r2SCANh gives monoclinic BaCuS₃ [P2₁] a total magnetic moment per atom of 0.0 μB per atom.

DFT (r2SCAN) predicts that orthorhombic SrPbO₃ has a total magnetic moment per atom of 0.0 μB per atom.

DFT (r2SCAN) gives CaBi4O9 [P2/c] a total magnetic moment per atom of 0.0 μB per atom.

r2SCAN+rVV10 predicts that tetragonal Sr₈As₅I [I-4] has a total magnetic moment per atom of 0.0 μB per atom.

DFT (r2SCAN) predicts that monoclinic PtSi₁₅B₈P₈ [C2] has a total magnetic moment per atom of 0.0 μB per atom.

r2SCAN+rVV10 gives orthorhombic Nd₃S₂Br₅ [Pnma] (remark: 4f moments left out) a total magnetic moment per atom of 0.0 μB per atom.

r2SCAN+rVV10 predicts that triclinic HgIn₆Te₄ [P-1] has a total magnetic moment per atom of 0.0 μB per atom.

DFT (r2SCAN) predicts that triclinic Ag₁₆Hg₇RhGe₈O₃₂ [P1] (remark: the magnetic order is undecided) has a total magnetic moment per atom of 0.0 μB per atom.